First-principles data

TaF* decomposition into Ta* and F* on the Si-terminated (10-12) surface of TaSi2 precovered with 3.9 Cl atoms per nm², slab area 1.53 × 10⁻¹⁴ cm² per cell; RPBE//rev-vdW-DF2 (remark: an adsorbed state may be short-lived); reverse activation energy relative to the separately adsorbed products: 0.06 eV
reaction Al(CH3)3* → Al(CH3)2* + CH3* on Al-terminated γ-TiAl(110) precovered with 17.5 F per nm², slab area 1.37 × 10⁻¹⁴ cm² per cell; r²SCAN+rVV10//rev-vdW-DF2 (remark: the same calculation in rev-vdW-DF2 missed its lab check on clean surfaces' barriers; the surface itself rearranges; the layer rearranges into a lower form than its reference; the layer has a lower arrangement that the search missed; the barrier may be too high, as the path starts above the reactants' lowest state; the search may have missed a lower arrangement of the layer; may include a further rebuilding of the surface; the slab's lower magnetic state isn't used); reverse activation energy relative to the separately adsorbed products: 1.94 eV
reaction Rh(cyclo[CCHCHCHCH])* → Rh* + cyclo[CCHCHCHCH]* on Si-terminated MnP-type RhSi(011) (axes b < a < c) precovered with 15.2 Si per nm², slab area 1.58 × 10⁻¹⁴ cm² per cell; RPBE//rev-vdW-DF2 (remark: the saddle has no imaginary mode on a rigid slab; the surface itself rearranges); reverse activation energy relative to the separately adsorbed products: 0.92 eV; ETS(covered) − ETS(clean), both relative to the gas phase: -1.35 eV
reaction SiH3CH3* → CH3* + SiH3* on Si-terminated IrSi(011) (axes b < a < c) precovered with 4.4 PF3 per nm², slab area 1.57 × 10⁻¹⁴ cm² per cell; optB88-vdW//rev-vdW-DF2 (remark: the same calculation in rev-vdW-DF2 missed its lab check on clean surfaces' barriers; an adsorbed state may be short-lived); reverse activation energy relative to the separately adsorbed products: 2.26 eV
the reaction SiH3Cl* → SiH2Cl* + H* on Ni/Si-terminated NiSi(111) precovered with 2.6 PF3 per nm², 1.16 nm² cell; r²SCAN+rVV10//rev-vdW-DF2 (remark: the same calculation in rev-vdW-DF2 missed its lab check on clean surfaces' barriers); reverse activation energy relative to the separately adsorbed products: 2.11 eV; TS energy vs. gas-phase reactant: 0.06 eV
reaction HI* → H* + I* on Ru(0001) precovered with 1.3 dmpd per nm², 1.59 nm² cell, dmpd: 2,4-dimethylpentadienyl; optB88-vdW//rev-vdW-DF2 (remark: the same calculation in rev-vdW-DF2 missed its lab check on clean surfaces' barriers; the saddle is mainly another motion than the bond's breaking); reverse activation energy relative to the separately adsorbed products: 2.43 eV
the reaction SiHCl3* → SiHCl2* + Cl* on Si-terminated Mo3Si(110) precovered with 8.9 Cl per nm², 1.35 nm² cell; RPBE//rev-vdW-DF2 (remark: the layer rearranges into a higher form than its reference, and a lower one may exist; the saddle has no imaginary mode on a rigid slab; the surface itself rearranges; DFT didn't follow the whole path; the saddle is mainly another motion than the bond's breaking); reverse activation energy relative to the separately adsorbed products: 0.95 eV
the reaction Rh(CH2CHCH2)3* → Rh(CH2CHCH2)2* + CH2CHCH2* on Rh(111) precovered with 3.8 I per nm², 1.57 nm² cell; RPBE//rev-vdW-DF2 (remark: only an estimate, as no saddle converged); reverse activation energy relative to the separately adsorbed products: 1.11 eV